Simulation summary

When the transition state of the gas-phase ligand exchange WO2Cl2 + Si2H6 → WH(O)2Cl + SiH3SiH2Cl (singlet path) is calculated with ωB97X-D3(BJ), the forming Si–Cl bond length is 2.40 Å and the Mayer bond order of the forming Si-Cl bond is 0.58. We ran ωB97X-D3(BJ) on the transition state of the gas-phase oxidative addition MoCp(CO)(NO) + SiH2Cl2 → Mo(SiH2Cl)CpCl(CO)(NO) (singlet reaction channel) and found that its interatomic distance R(Si-Cl) of the cleaving bond is 2.18 Å, its Mayer bond order of the scissile silicon–chlorine bond is 0.81, its forming Mo–Si bond length is 2.78 Å, its Mayer bond order of the forming Mo-Si bond is 0.34, its forming Mo–Cl bond length is 2.50 Å and its Mayer bond order of the forming Mo-Cl bond is 0.52. When the transition state of the gas-phase reaction SiCl3(CH2CH2CH3) + Si(OH)2(OSiH3)2 → Si(OH)(OSiH3)2(OSiCl2(CH2CH2CH3)) + HCl (singlet path; second reactant: a molecular model of a geminal silanol; surface modeled: silica) is calculated with ωB97X-D3(BJ), the interatomic distance R(Si-Cl) of the cleaving bond is 2.55 Å, the Mayer bond order of the scissile silicon–chlorine bond is 0.54, the interatomic distance R(H-O) of the cleaving bond is 1.06 Å, the Mayer bond order of the scissile hydrogen–oxygen bond is 0.63, the forming Si–O bond length is 1.75 Å and the Mayer bond order of the forming Si-O bond is 0.87. We ran B3LYP-D4/C-PCM on the intermediate in the aqueous cleavage of the Si-Cl bond of SiCl2(OH)-Cl by OH⁻ (3 further explicit waters, etchant at 1 mol/L, associative path; at this point: adduct) and found that its Si-Cl bond distance (bond to the leaving group) is 2.134 Å. When the gas-phase ligand-exchange reaction SiF4 + AlCl3 → SiClF3 + AlCl2F is calculated with ωB97X-D3(BJ), the newly formed Si–Cl bond distance in product 1 is 2.00 Å, the BO_Mayer(Si–Cl) of the new bond in product 1 is 1.28, the Hirshfeld partial charge on the Si atom of the first product is 0.59 e, the Al-F distance (new bond, second product) is 1.64 Å, the Mayer bond order of the second product's new aluminum–fluorine bond is 1.15 and the Hirshfeld partial charge q(Al) in the second product is 0.64 e. When the second transition state in the aqueous cleavage of the Si-Cl bond of SiCl(OH)2-Cl by water (3 further explicit waters, in pure water, associative path; at this point: Si-Cl breaks and H transfer) is calculated with B3LYP-D4/C-PCM (remark: a structure keeps a stray imaginary mode), the Si-Cl bond distance (bond to the leaving group) is 2.664 Å and the absolute value of the imaginary frequency is 133 1/cm. We ran ωB97X-D3(BJ) on the gas-phase encounter complex of MoCl$_5$ and Si(OCH$_3$)(OSiH$_3$)$_3$ leading to Mo(CH$_3$O)Cl$_4$ and SiCl(OSiH$_3$)$_3$ (doublet; second reactant: a molecular model of a methoxy group; surface modeled: silica) and found that its silicon–chlorine distance for the bond that the reaction forms is 3.34 Å and its Si-Cl Mayer bond order (bond formed by the reaction) is 0.06. When the second transition state in the aqueous cleavage of the Si-Cl bond of SiCl3-Cl by HF2⁻ (3 further explicit waters, etchant at 1 mol/L, associative path; at this point: Si-Cl breaks) is calculated with B3LYP-D4/C-PCM, the Si-Cl bond distance (bond to the leaving group) is 2.754 Å and the absolute value of the imaginary frequency is 143 1/cm. We ran ωB97X-D3(BJ) on the reaction of SiH$_2$Cl$_2$ with HN(CH$_3$)$_2$ to form SiH$_2$ClN(CH$_3$)$_2$ and HCl in the gas phase and found that its length of the first reactant's silicon–chlorine bond undergoing reaction is 2.04 Å, its Mayer bond order of the reacting Si-Cl bond in the first reactant is 1.18, its first reactant's Hirshfeld charge on silicon is 0.35 e, its H–N interatomic distance for the bond undergoing reaction in the second reactant is 1.01 Å and its Mayer bond order of the reacting H-N bond in the second reactant is 0.98. We ran ωB97X-D3(BJ) on the gas-phase ligand-exchange TS for TaCl$_5$ + SiH(CH$_3$)$_3$ → TaHCl$_4$ + SiCl(CH$_3$)$_3$ (singlet reaction channel) and found that its forming Si–Cl bond length is 2.43 Å and its Mayer bond order of the forming Si-Cl bond is 0.54. We ran ωB97X-D3(BJ) on the gas-phase encounter complex of MoCl$_5$ and SiF(OSiH$_3$)$_3$ leading to MoCl$_4$F and SiCl(OSiH$_3$)$_3$ (doublet; second reactant: a molecular model of a fluoride; surface modeled: silica) and found that its silicon–chlorine distance for the bond that the reaction forms is 3.51 Å and its Si-Cl Mayer bond order (bond formed by the reaction) is 0.03. When the gas-phase ligand-exchange TS for SiHCl$_3$ + BH$_3$ → SiH$_2$Cl$_2$ + BH$_2$Cl (singlet reaction channel) is calculated with ωB97X-D3(BJ), the interatomic distance R(Si-Cl) of the cleaving bond is 2.26 Å, the Mayer bond order of the scissile silicon–chlorine bond is 0.70, the interatomic distance R(B-H) of the cleaving bond is 1.25 Å, the Mayer bond order of the scissile boron–hydrogen bond is 0.64, the forming Si–H bond length is 1.85 Å and the Mayer bond order of the forming Si-H bond is 0.31. When gaseous SiCl(NH2)2 (name: diamidochlorosilicon) is calculated with ωB97X-D3(BJ), the Si-Cl internuclear distance is 2.085 Å, the Si–N interatomic distance (central atom to ligand) is 1.714 Å, the Cl-Si-N bond angle (min.) is 104 °, the largest ∠Cl–Si–N is 116 ° and the angle subtended at Si by two N atoms is 106 °. When the transition state of the gas-phase reaction SiCl3(CH2CH2CH3) + Si(NH2)(OSiH3)3 → SiCl2(NH2)(CH2CH2CH3) + SiCl(OSiH3)3 (singlet path, step 1 of 2; second reactant: a molecular model of an amino group on oxide; surface modeled: silicon oxynitride) is calculated with ωB97X-D3(BJ), the silicon–chlorine distance for the bond that the reaction forms is 3.04 Å and the Si-Cl Mayer bond order (bond formed by the reaction) is 0.18. When the vapor-phase abstraction reaction of SiCl(CH$_3$)$_3$ with hydrogen atoms producing Si(CH$_3$)$_3$ and HCl is calculated with ωB97X-D3(BJ), the length of the first reactant's silicon–chlorine bond undergoing reaction is 2.08 Å, the Mayer bond order of the reacting Si-Cl bond in the first reactant is 1.09 and the first reactant's Hirshfeld charge on silicon is 0.39 e. When the pre-reaction complex of the gas-phase ligand exchange SiCl(CH$_3$)$_3$ + AlH$_3$ → SiH(CH$_3$)$_3$ + AlH$_2$Cl (singlet spin state) is calculated with ωB97X-D3(BJ), the distance between the Si and Cl atoms whose bond is broken in the reaction is 2.14 Å, the MBO of the Si–Cl bond that breaks in the reaction is 0.87, the distance between the Al and H atoms whose bond is broken in the reaction is 1.60 Å, the MBO of the Al–H bond that breaks in the reaction is 0.92, the silicon–hydrogen distance for the bond that the reaction forms is 3.40 Å and the Si-H Mayer bond order (bond formed by the reaction) is 0.00. When the reactant complex of the gas-phase ligand exchange Ni(tmeda)Cl2 + SiH2Cl2 → NiH(tmeda)Cl + SiHCl3 (triplet; tmeda: tetramethylethylenediamine) is calculated with ωB97X-D3(BJ), the silicon–chlorine distance for the bond that the reaction forms is 3.07 Å and the Si-Cl Mayer bond order (bond formed by the reaction) is 0.14. We ran ωB97X-D3(BJ) on the encounter complex of RhCl(PF3) and SiH2Cl2 en route to the oxidative-addition product Rh(SiH2Cl)Cl2(PF3) in the gas phase (triplet state) and found that its distance between the Si and Cl atoms whose bond is broken in the reaction is 2.02 Å, its MBO of the Si–Cl bond that breaks in the reaction is 1.24, its rhodium–silicon distance for the bond that the reaction forms is 2.30 Å, its Rh-Si Mayer bond order (bond formed by the reaction) is 0.71, its rhodium–chlorine distance for the bond that the reaction forms is 3.80 Å and its Rh-Cl Mayer bond order (bond formed by the reaction) is 0.02. When the intermediate in the aqueous cleavage of the Si-Cl bond of SiH2(SiH3)-Cl (a cluster model of silicon after a halogen's etch) by water (3 further explicit waters, in pure water, associative path; at this point: adduct) is calculated with B3LYP-D4/C-PCM, the Si-Cl bond distance (bond to the leaving group) is 2.398 Å, the new Si–O bond length is 1.937 Å and the new bond–leaving group bond angle is 176 °. When the Cu + SiCl$_4$ product channel of the gas-phase CuCl + SiCl$_3$ reaction is calculated with ωB97X-D3(BJ), the Si-Cl distance (new bond, second product) is 2.02 Å, the Mayer bond order of the second product's new silicon–chlorine bond is 1.25 and the Hirshfeld partial charge q(Si) in the second product is 0.34 e. When the pre-reactive complex for the oxidative addition reaction Ni(CO)$_3$ + SiH$_2$Cl$_2$ → Ni(SiH$_2$Cl)Cl(CO)$_3$ in the gas phase (singlet spin state) is calculated with ωB97X-D3(BJ), the distance between the Si and Cl atoms whose bond is broken in the reaction is 2.07 Å, the MBO of the Si–Cl bond that breaks in the reaction is 1.12, the nickel–silicon distance for the bond that the reaction forms is 2.32 Å, the Ni-Si Mayer bond order (bond formed by the reaction) is 0.59, the nickel–chlorine distance for the bond that the reaction forms is 3.37 Å and the Ni-Cl Mayer bond order (bond formed by the reaction) is 0.04. We ran ωB97X-D3(BJ) on the transition state of the gas-phase reaction SiCl(CH3)3 + SiH3OH → Si(CH3)3(OSiH3) + HCl (singlet path; second reactant: a molecular model of a lone silanol, in its smallest model; surface modeled: silica) and found that its interatomic distance R(Si-Cl) of the cleaving bond is 2.37 Å, its Mayer bond order of the scissile silicon–chlorine bond is 0.71, its interatomic distance R(H-O) of the cleaving bond is 0.99 Å, its Mayer bond order of the scissile hydrogen–oxygen bond is 0.82, its forming Si–O bond length is 2.04 Å and its Mayer bond order of the forming Si-O bond is 0.49. When the transition state of the gas-phase reaction HfCpCl3 + Si(OH)3(Si(OH)3) → Hf(Si(OH)3)CpCl2 + SiCl(OH)3 (singlet path; second reactant: a molecular model of an oxygen vacancy, which is an Si-Si bond; surface modeled: silica) is calculated with ωB97X-D3(BJ) (remark: another of the model's groups binds in the highest saddle, which may lie too low), the forming Si–Cl bond length is 2.22 Å and the Mayer bond order of the forming Si-Cl bond is 0.83. We ran ωB97X-D3(BJ) on gaseous SiClI3⁺ (doublet, rearranged, cation of: chlorotriiodosilane) and found that its Si-Cl internuclear distance is 1.988 Å and its minimum interatomic separation between Si and I is 2.337 Å.